Formula  Symmetry  Method  Remark  Mean atomic volume [Å³ per atom]
trigonal Co₂OTe  P3m1  PET-OMat-S (machine-learned potential)  doubtful: it relaxed to a cell whose proportions differ from the given one's by over 8%  17.3
α-LiFeO2-type lithium indium oxide  -  PET-MAD-S 1.6 (machine-learned potential)  -  10.9